According to r²SCAN+U, SnNbMoO₆ (tin niobium molybdenum oxide) (P4₂nm) has a ∂Eg/∂p of -13.2 meV/GPa, a calculated V(dE_g/dV) of 2.79 eV, a calculated volume deformation potential of the minimum direct band gap of 2.76 eV, a logarithmic volume derivative of the magnetic moment of 0.15 and a bulk modulus of 212 GPa.

According to DFT-r2SCAN, Y2V2Ge2C (I4/mmm) has a shear modulus G of 80.5 GPa, a Young's modulus of elasticity of 194 GPa, a negative ratio of transverse to axial strain of 0.20, a ρ_calc of 5.90 g/cm^3, a bulk modulus of 108 GPa and an elastic anisotropy index Aᵁ of 0.29.

According to r²SCAN+rVV10, Tl2HgCl3F (Immm) has an average Bader volume of Tl of 31.9 Å3, an average Bader volume of Hg of 17.9 Å3, an average Bader volume of Cl of 30.0 Å3 and an average Bader volume of F of 15.5 Å3.

At the DFT-r2SCAN level, Tl₂Cu₂CrSe₄ (thallium copper chromium selenide) (C2/m) shows a Fermi-level density of states g(EF) in the presence of SOC of 0.36 per eV per atom.

At the DFT-r2SCAN level, the La-Ga-Al compound La₈Ga₂Al (Immm) shows a plasma frequency ωp of 2.39 eV, an RMS Fermi velocity of 2.42 ×10⁵ m/s, a ρ·λ of 22.8 ×10⁻¹⁶ Ω m², a smallest intraband plasma frequency of 2.26 eV, a maximum plasma energy ħω_p of 2.50 eV and a resistivity–mean free path product along the best axis of 21.9 ×10⁻¹⁶ Ω m².

According to r²SCAN+rVV10, the 119Sn Mössbauer spectrum of C₁₅H₁₆Cl₄S₂Sn (C2/c) has a tin isomer shift referenced to SnO₂ or CaSnO₃ of 0.96 mm/s, a Sn quadrupole splitting of 0.43 mm/s, a Vzz at the Sn nucleus of -5.14 ×10²¹ V/m² and an asymmetry parameter of the electric field gradient at Sn of 0.23.

At the DFT-r2SCAN level, Ba8Si6Bi (Pbcn) shows an electron count per formula unit in the interstitial region of 0.14.

According to r²SCAN+rVV10, PbTe₂ (lead telluride) (I4/mcm) has a bulk-to-shear modulus ratio of 2.49, a longitudinal wave velocity of 2.94 km/s, a speed of sound (transverse waves) of 1.51 km/s, an average elastic wave velocity vm of 1.69 km/s, a Debye temperature TD of 156 K and an amorphous limit of the lattice thermal conductivity of 0.32 W/mK.